Simulation summary

When K2Li2CeSe4 (C2/m) is calculated with r2SCAN+rVV10, the 44 component of the elastic stiffness tensor in Voigt notation is 10.4 GPa, the 55 component of the elastic stiffness tensor in Voigt notation is 15.2 GPa, the 66 component of the elastic stiffness tensor in Voigt notation is 22.7 GPa, the 15 component of the elastic stiffness tensor in Voigt notation is 0.8 GPa, the 25 component of the elastic stiffness tensor in Voigt notation is -1.1 GPa and the 35 component of the elastic stiffness tensor in Voigt notation is 1.7 GPa.

When LiV2F10·2H2O (P1) is calculated with r2SCAN+U+rVV10, the mh at 8° to [100] is 4.3 m_e and the mh* (10° from b*) is 12 m_e.